Computed values

compound & space group & lab value & functional & remark & enthalpy of formation [eV per atom] \\
\hline
Ca₂TiRuO₆ & I4/m & - & r2SCAN & - & -2.73 \\
LaAlO₃ & I4/mcm & LaAlO3 (perovskite, R-3c): formation enthalpy = -1801.6 kJ/mol (298 K) & MS2 & doubtful: it includes the strain energy of another functional's geometry & -3.55 \\
CaLa₂HfZn₄ & R-3m & - & PBE & - & -0.14 \\
Ce3Hg & I4/mmm & - & PET-OMat-S (machine-learned potential) & - & -0.10 \\
ordered Ga₀.₅In₀.₅Bi & P3m1 & - & PBE & - & 0.04 \\
TaNb₅Sb₆ & Cm & - & r2SCAN & - & -0.19 \\
Cd₄S₂SeTe & P4mm & - & optB86b-vdW & - & -0.46 \\
ordered W₀.₆Mo₀.₄Si₂ & C2/m & - & PBEsol & - & -0.51 \\
In₂GaAlO₆ & R3 & - & SevenNet-l3i5+D3(BJ) (machine-learned potential) & - & -2.04 \\
Y₃Sc₂InN₆ & P3m1 & - & PBE & doubtful: it includes the strain energy of another functional's geometry & -1.46 \\
ordered Sc₀.₅In₀.₅N & P3m1 & - & r2SCAN & - & -1.02 \\
In2GaP3 & Imm2 & - & PBE+D3(BJ) & doubtful: it includes the strain energy of another functional's geometry & -0.26 \\